Computed values

formula	space group	functional	remark	energy of mixing ΔE_mix (reference states: TiP₄ and TiSb₄, both in space group Cmmm) [meV/atom]
TiSb₃P	Pm	DFT (PBEsol)	doubtful: the cell and its end members may not have kept one structure	42.55